PET-OMat-S (machine-learned potential) run on SnZn4S5 (No. 160) (remark: without LO-TO splitting) finished: top optical phonon = 343 cm-1
DFT (PBE) run on Ba4PbSn5O15 (P4/mmm) finished: volume = 14.6 Å³/atom
SevenNet-l3i5 (machine-learned potential) run on ordered Hf0.25Zr0.75Se2 (No. 47) finished: volume = 23.6 Å³/atom
DFT (PBE) run on CdAgPO4 (No. 63), under biaxial strain of -1.5% in the (001) plane finished: energy relative to the unstrained cell = 2.705 meV/atom, mean in-plane stress, positive in tension = -2.210 GPa
PW91 run on K5AgTe3 (No. 189) finished: energy of formation = -0.82 eV/atom
PET-OMat-S (machine-learned potential) run on Ga2PAs (Pmn21) finished: elastic Debye temperature = 361.1 K
DFT (PBE) run on HfZrS4, sheet finished: ionization energy = 6.47 eV
HSE06@PBE run on bismuth telluride (No. 166), under biaxial strain of -1.5% in the (0001) plane finished: calculated smallest direct gap = 0.597 eV; vs measured: unstrained Bi2Te3 (R-3m): smallest direct gap 0.18 eV
DFT (PBE) run on FeCoNi2 (No. 25) finished: net moment = 1.37 μB/atom
DFT-LDA run on GeBi4Te7 (P-3m1), -3% biaxial strain in the (0001) plane finished: energy relative to the unstrained cell = 14.11 meV/atom, mean in-plane stress, positive in tension = -2.475 GPa
MACE-MPA-0 (machine-learned potential) run on In2NP (No. 156), +0.8% strain applied along the [1-100] axis finished: energy relative to the unstrained cell = 0.359 meV/atom, uniaxial stress, positive in tension = 0.696 GPa
LAK run on WSiO4 (No. 216) (remark: doubtful: it includes the strain energy of another functional's geometry) finished: energy of formation = -1.98 eV/atom